{"compound": "Ti₂MnB₂", "space_group": "P4/mbm, tetragonal", "method": "r2SCAN", "bare intraband plasma frequency ħω_p [eV]": 3.33, "smallest eigenvalue of the unscreened plasma frequency tensor [eV]": 2.54, "ħω of the lowest plasmon [eV]": 12.40, "solar absorptivity of the opaque material [%]": 45, "daylight transmittance of a 10 nm film [%]": 15, "spectral extent of optical hyperbolicity [eV]": 0.00}
{"compound": "Y₅SnTe₅", "space_group": "C2/m, monoclinic", "method": "r2SCAN+rVV10", "E_form [eV/atom]": -1.56}
{"compound": "NiFe₅O₈", "space_group": "C2/m, monoclinic", "method": "r2SCAN+U", "zz component of the Ni electric-field-gradient tensor in its principal axis system [×10²¹ V/m²]": 1.19, "Ni quadrupolar asymmetry parameter ηQ": 0.09, "magnitude of the Ni quadrupole coupling constant [MHz]": 4.65, "highest nuclear quadrupole resonance frequency of nickel [MHz]": 2.33}
{"compound": "Rb4IrF10", "space_group": "I4/m", "method": "r2SCAN", "avg. Bader vol. (Rb) [Å³]": 25.8, "avg. Bader vol. (Ir) [Å³]": 10.3, "avg. Bader vol. (F) [Å³]": 15.2}